Computed values

With GGA-PBEsol, we obtain for AgBi2F8 [C2/m] a formation energy from the elements of -2.02 eV per atom. With vdW-DF2, we obtain for VZn5Pt3 [Imm2] (remark: doubtful: it includes the strain energy of another functional's geometry) a formation energy from the elements of -0.29 eV per atom. With HSE, we obtain for Zr4CN3 [P4/mmm] (remark: doubtful: it includes the strain energy of another functional's geometry) a formation energy from the elements of -1.67 eV per atom. Calculations on BaCuAs [I4_1md] with GGA-PBEsol yield a formation energy from the elements of -0.72 eV per atom. With GGA-PBEsol, we obtain for Y4P4TeSe3 [Cm] a formation energy from the elements of -1.40 eV per atom. With GGA-PBEsol, we obtain for Y2RhZn6 [P-3m1] a formation energy from the elements of -0.41 eV per atom. With r²SCAN, we obtain for ordered Hf0.6Ti0.4SSe [Cm] (remark: doubtful: it includes the strain energy of another functional's geometry) a formation energy from the elements of -1.56 eV per atom. With PET-OMat-S (machine-learned potential), we obtain for ordered HgS0.6Se0.4 [C2] a formation energy from the elements of -0.15 eV per atom. Calculations on Y5Sc3C2N2S4 [Cm] with DFT-LDA (remark: doubtful: it includes the strain energy of another functional's geometry) yield a formation energy from the elements of -1.85 eV per atom. With GGA-PBEsol, we obtain for ordered Mg0.2Hg0.8S0.2Te0.8 [I-4m2] a formation energy from the elements of -0.27 eV per atom. Calculations on Ca6SbP5 [P31m] with PET-OMat-S (machine-learned potential) yield a formation energy from the elements of -1.03 eV per atom. With DFT-LDA, we obtain for ordered Mg0.2Cd0.8Se0.2Te0.8 [Cm] (remark: doubtful: it includes the strain energy of another functional's geometry) a formation energy from the elements of -0.47 eV per atom. Calculations on Ta3Fe3Co5Sn [Cm] with GGA-PBEsol yield a formation energy from the elements of -0.20 eV per atom. Calculations on WRh2 [Pnma] with SOGGA (remark: doubtful: it includes the strain energy of another functional's geometry) yield a formation energy from the elements of -0.28 eV per atom. With r2SCAN+rVV10, we obtain for Nb2RuCo3 [P63/mmc] (remark: doubtful: it includes the strain energy of another functional's geometry) a formation energy from the elements of -0.09 eV per atom. With r²SCAN, we obtain for La4Pd2Sn5 [C2/m] a formation energy from the elements of -0.93 eV per atom.